Calculated properties

BN (F-43m), Lomer edge dislocation, Burgers vector 1/2⟨110⟩, line along ⟨110⟩, glide plane (001), lowest core structure found, dipole array with cores 11 Å apart by r²SCAN (remark: not checked against measurements; the crystal between the cell's cores is strongly sheared) -> d_min(B-N) at the B core 1.46 Å, longest B–N bond length in the B dislocation core 1.72 Å, B-B bond length at the B core 1.72 Å